We ran r2SCAN on a Zn atom (neighbours O at 1.96, 1.96, 2.00, 2.14 and 2.34 Å; nearest metal Ga at 2.80 Å; 3.02 Å from the defect) at interstitial H (charge +1; as a hydroxyl; nearest metals Zn at 2.4 Å, In at 2.7 Å, Zn at 2.9 Å, Ga at 3.0 Å and Zn at 3.0 Å) in amorphous InGaZnO₄ cooled from the melt at 3 K/ps (remark: such values missed their lab check; a learned potential made the glass; includes a lasting rearrangement of the glass; the sign means little, as η is near 1) and found that its C_Q(⁶⁷Zn) is -20.7 MHz and its quadrupolar asymmetry parameter η_Q is 0.92.